According to r2SCAN, an In atom (bonded to 5 O at 2.07 to 2.38 Å) in amorphous InGaZnO4 (cooled at 270 K/ps) (defect-free, quenched sample 7) (remark: such values missed their lab check, which had only other elements; a learned potential made the glass) has a quadrupole coupling C_Q of ¹¹⁵In of 382 MHz and a field-gradient asymmetry η of 0.67.